When In6TaVO8 (space group Pmm2, orthorhombic) is calculated with LDA+U (remark: doubtful: it includes the strain energy of another functional's geometry), the In3VO4–In3TaO4 mixing energy (Imm2 endmembers as reference) is 12.14 meV atom⁻¹.